First-principles data

v2-sregTM run on gamma-molybdenum monocarbide (P-6m2) finished: DOS near EF (about ±0.2 eV) = 0.206 states/eV per atom, mean Fermi velocity ⟨vF⟩ = 5.659 10⁵ m/s
MS-B86bl run on Sn2TiSe6 (C2/m) finished: DOS near EF (about ±0.2 eV) = 0.235 states/eV per atom
r²SCAN run on PdCuSbO (P4/nmm), on the lattice of PdCuAsO finished: DOS near EF (about ±0.2 eV) = 0.406 states/eV per atom
r²SCAN run on Pd3Zn (Pm-3m) finished: DOS near EF (about ±0.2 eV) = 0.987 states/eV per atom, mean Fermi velocity ⟨vF⟩ = 3.717 10⁵ m/s
PBEsol run on Ta2MoPt (Fm-3m) finished: DOS near EF (about ±0.2 eV) = 1.023 states/eV per atom, mean Fermi velocity ⟨vF⟩ = 3.858 10⁵ m/s
HSE06 run on MgInAl (Imma) (remark: doubtful) finished: DOS near EF (about ±0.2 eV) = 0.384 states/eV per atom
HSE06 run on MgPd5 (Cmmm) finished: DOS near EF (about ±0.2 eV) = 0.592 states/eV per atom
r²SCAN run on Sb2Al3N5 (I-4m2), at 3 GPa finished: DOS near EF (about ±0.2 eV) = 0.197 states/eV per atom
LDA run on MgAuZn2 (I4/mmm) finished: DOS near EF (about ±0.2 eV) = 0.195 states/eV per atom, mean Fermi velocity ⟨vF⟩ = 10.79 10⁵ m/s
MN15-L run on Nb2Cr3Mo (R-3m), +1% biaxial strain in the (0001) plane finished: DOS near EF (about ±0.2 eV) = 1.174 states/eV per atom
PBEsol run on RhCu2Al4 (I4/mmm) finished: DOS near EF (about ±0.2 eV) = 0.314 states/eV per atom, GH = 64.31 GPa, Young's modulus E in the Hill approximation = 166.8 GPa, elastic constant C11 = 196.0 GPa, elastic constant C12 = 104.5 GPa, elastic constant C13 = 116.0 GPa
HSE06 run on LaMo2B2N (I4/mmm) finished: DOS near EF (about ±0.2 eV) = 0.282 states/eV per atom
HSE12s run on Lu4SnC2Sb (P-6m2) finished: DOS near EF (about ±0.2 eV) = 0.231 states/eV per atom
HSE06 run on LaCo2PbSi (I4mm) finished: DOS near EF (about ±0.2 eV) = 0.313 states/eV per atom
r²SCAN run on HfTiZrPd (P4mm) finished: DOS near EF (about ±0.2 eV) = 0.902 states/eV per atom, mean Fermi velocity ⟨vF⟩ = 3.056 10⁵ m/s, orientationally averaged unscreened plasma frequency = 3.769 eV, ħω_p,ab = 3.957 eV, orientationally averaged ρλ figure of merit = 12.92 10⁻¹⁶ Ω m², bulk resistivity × MFP, basal plane = 12.14 10⁻¹⁶ Ω m²
r²SCAN run on PtCo2Cu3 (P-6m2) finished: DOS near EF (about ±0.2 eV) = 0.443 states/eV per atom, spin polarisation near the Fermi level = -31.96 %, largest single-site spin moment (m_max) = 1.992 μ_B
optB88-vdW run on SrCu2Al3 (P6/mmm) finished: DOS near EF (about ±0.2 eV) = 0.317 states/eV per atom
HISS run on La2PtAg (P4/mmm) finished: DOS near EF (about ±0.2 eV) = 0.817 states/eV per atom, mean Fermi velocity ⟨vF⟩ = 5.448 10⁵ m/s
HSE06 run on BaMg4Sn2Si (P4/mmm), on the lattice of BaMg4Ge2Si finished: DOS near EF (about ±0.2 eV) = 0.136 states/eV per atom
HSE06 run on AlSc2In (Pmmm) finished: DOS near EF (about ±0.2 eV) = 0.554 states/eV per atom, mean Fermi velocity ⟨vF⟩ = 3.943 10⁵ m/s, GH = 53.85 GPa, Young's modulus E in the Hill approximation = 130.9 GPa, Poisson's ratio (Voigt–Reuss–Hill average) = 0.215, longitudinal sound velocity vl (polycrystalline) = 5.673 km/s
r²SCAN run on BaYCa2Pt (P4/mmm) (remark: doubtful) finished: DOS near EF (about ±0.2 eV) = 0.857 states/eV per atom
r²SCAN run on HfNb2C3 (P-3m1) finished: DOS near EF (about ±0.2 eV) = 0.279 states/eV per atom, orientationally averaged unscreened plasma frequency = 5.300 eV, ħω_p,ab = 5.550 eV, bare c-axis plasma frequency ωp,c = 4.762 eV, orientationally averaged ρλ figure of merit = 12.56 10⁻¹⁶ Ω m², bulk resistivity × MFP, basal plane = 11.58 10⁻¹⁶ Ω m²
AM05 run on MgNi2Al (P4/mmm), +2.25% uniaxial strain along [110] finished: DOS near EF (about ±0.2 eV) = 0.535 states/eV per atom, mean Fermi velocity ⟨vF⟩ = 5.037 10⁵ m/s, E(ε) − E(0) = 2.774 meV/atom, uniaxial stress (tension positive) = 3.497 GPa
vdW-DF3-opt2 run on HfTi2Hg3 (P4/mmm) finished: DOS near EF (about ±0.2 eV) = 0.796 states/eV per atom